Within r²SCAN, the (100) facet of Cs2F4V [I4/mmm, no. 139] (10.6 Å film) (remark: not the ground state) is found to have an electron affinity of 0.55 eV. Within HSE06, AgO2Pt [P2/m, no. 10] is found to have a computed widest gap near the Fermi level of 1.579 eV and a computed gap between filled and empty levels of 1.579 eV. Within LDA, niobium substituting for molybdenum in AlMoW2 [Ama2, no. 40] (1 in 8) is found to have a density of states within about 0.4 eV of the Fermi level of 0.391 states/eV per atom. Within PBEsol, the (11-20) surface of CdAl4Sb4S [R3m] (8.7 Å film) is found to have an ionization potential of 5.06 eV. The (001) facet of cadmium metagermanate [C2/c, no. 15] (7.9 Å film) was studied in r²SCAN, where its electron affinity equals 5.23 eV. Within r²SCAN, Ba10BrO14Sr5 [C2, no. 5] is found to have a lattice constant a of 12.79 Å, a lattice constant b of 11.69 Å and a lattice constant c of 9.492 Å. Within HSE06, a (11-20) film of GdPtP (about 10 Å thick) is found to have a density of states within about 0.2 eV of the Fermi level of 0.198 states/eV per atom, a spin polarisation near the Fermi level of 11.28 % and a largest spin moment on one atom of 7.125 μB. Within LDA, a two-dimensional crystal of germanium selenide [R-3m, no. 166] (3 layers) is found to have a cleavage energy of 0.60 J/m². A neutral yttrium-on-aluminum antisite defect in AlPtY2 [P4/mmm, no. 123] (32-atom cell, from the pure elements) was studied in PET-OMAD-S (machine-learned potential), where its formation energy equals 1.38 eV. Within r²SCAN, Cd3HgSe3Te [P3m1, no. 156] is found to have a lattice constant a of 4.421 Å and a lattice constant c of 14.42 Å. BrH2HgN [Pmma, no. 51] was studied in MACE-MPA-0+D3(BJ) (machine-learned potential), where its elastic Debye temperature equals 158.2 K. Within PBEsol+D3(BJ), P substituting for O (6-fold site) in Ca2Ga2O5 [Ima2] (1 in 20) is found to have a net spin moment of the cell of 1 μB and a largest spin moment on one atom of 0.547 μB. Within r²SCAN, the (10-10) facet of FePt5 [P-62m, no. 189] (12.4 Å film) is found to have a work function of 5.21 eV. Within PET-OMat-S (machine-learned potential), antimony substituting for silicon in In6N8SiZn [P-42m, no. 111] (1 in 4) is found to have a substitution energy of 3.65 eV. Within HISS+SOC, the (11-20) facet of CdMgSeTe [R3m, no. 160] (6.6 Å film) (remark: doubtful: it includes the strain energy of another functional's geometry) is found to have a surface energy of 0.37 J/m². Within EAM (force field), Ag3Co3Ni2 [Cmmm, no. 65] is found to have an elastic Debye temperature of 299.8 K. Within r²SCAN, neutral interstitial hafnium in magnesium hafnate [R-3, no. 148] (40-atom cell) is found to have a computed widest gap near the Fermi level of 4.194 eV and a computed gap between filled and empty levels of 0.000 eV. DyLiSe2 [R-3m, no. 166] was studied in PBEsol, where its net magnetic moment equals 1.25 μB per atom. The (100) facet of AlFeNi4 [C2/m, no. 12] (3.8 Å film) was studied in MACE-MPA-0 (machine-learned potential), where its surface energy equals 2.35 J/m². The (110) facet of La5SiTe4 [I4/m, no. 87] (14.2 Å film) was studied in MACE-MPA-0 (machine-learned potential), where its surface energy equals 0.51 J/m². Within PBEsol, the (11-20) facet of LuO3Y [R3c, no. 161] (8.5 Å film) is found to have a surface energy of 1.33 J/m². Pt2S2SeTe [P2/m, no. 10] was studied in rVV10, where its density of states within about 0.4 eV of the Fermi level equals 0.297 states/eV per atom. The (110) facet of lead diselenide [Pa-3, no. 205] (5.1 Å film) was studied in PBEsol, where its mean distance to the nearest neighbour equals 2.501 Å, its distance between the film's outermost nuclei equals 4.200 Å and its shortest distance between two atoms equals 2.350 Å. Within N12, Al2CaO5Sr [Cm, no. 8] (remark: doubtful) is found to have a hole mass (harmonic mean over directions) of 1.421 m_e. The (110) surface of Ti3Ta2Ru4Co [P4mm] (6.4 Å film) was studied in HSE06, where its computed band gap equals 0.00 eV. Within rVV10, a two-dimensional crystal of Se4SnZr [Pmn2_1, no. 31] (3 layers) is found to have a computed band gap of 0.00 eV. Co3Ni3Pd [R3, no. 146] was studied in PBEsol+DMFT, where its largest lasting moment of a d shell in the paramagnet equals 1.259 μB and its largest instantaneous moment of a d shell equals 1.759 μB. Barium substituting for potassium (next to 3 As, 6 K and 1 P) in AsK4PZn [R3m, no. 160] (1 in 16) was studied in r²SCAN, where its substitution energy equals -0.22 eV. Within rVV10, nickel substituting for gold in AuS2Sb2 [P-1, no. 2] (1 in 6) is found to have a substitution energy of -0.18 eV. Within rigid-ion Morse (force field), Ge3Mg8O16Si [Pm, no. 6] is found to have a volume of 11.0 Å³ per atom. Within r²SCAN, InO8Sc4Tl3 [Pm, no. 6] is found to have a mean electron effective mass of 0.55 electron masses. Within PBEsol, the (110) facet of CaInLaZn [F-43m, no. 216] (10.7 Å film) is found to have a computed band gap of 0.00 eV.